Computed values

crystal & space group & case & theory & result \\
\hline
BaRhSiO6 & P312 & - & LDA+U & density of states within about 0.2 eV of the Fermi level 0.691 states/eV per atom; spin polarisation near the Fermi level 13.34 %; largest spin moment on one atom 0.455 μB \\
Mo2RhAl & Pmmm & - & GAM & density of states within about 0.2 eV of the Fermi level 0.648 states/eV per atom; mean Fermi velocity 3.698 10⁵ m/s \\
trigonal Cu2Al3 & P-3m1, #164 & - & LDA & density of states within about 0.2 eV of the Fermi level 0.267 states/eV per atom \\
tetragonal YNiInSi2 & I-4m2, #119 & - & LAK & density of states within about 0.2 eV of the Fermi level 0.403 states/eV per atom \\
rutile MoO2 & P42/mnm & - & LDA (VWN) & density of states within about 0.2 eV of the Fermi level 0.940 states/eV per atom; spin polarisation near the Fermi level 31.32 %; largest spin moment on one atom 0.925 μB \\
cubic Laves phase NbCo2 & - & - & OFR2 & density of states within about 0.2 eV of the Fermi level 1.534 states/eV per atom \\
Na2Cu2HfTe4 & C2/m & - & LDA & density of states within about 0.2 eV of the Fermi level 0.116 states/eV per atom \\
tetragonal SrZn2SnSi & I4mm, #107 & lattice fixed to that of SrZn2GaSi & HSE12s & density of states within about 0.2 eV of the Fermi level 0.164 states/eV per atom \\